{"formula": "SnSi4C5", "sg": "No. 156", "case": "ε_biax = +1.5% in the (0001) plane, all other strains zero", "xc": "DFT-PBEsol", "energy relative to the unstrained structure [meV per atom]": 7.891, "average in-plane stress (tensile positive) [GPa]": 7.275}
{"formula": "Li2BiAsF12", "sg": "No. 2", "case": "ε_biax = +0.8% in the (001) plane", "xc": "SevenNet-l3i5 (machine-learned potential)", "energy relative to the unstrained structure [meV per atom]": 0.211, "average in-plane stress (tensile positive) [GPa]": 0.299}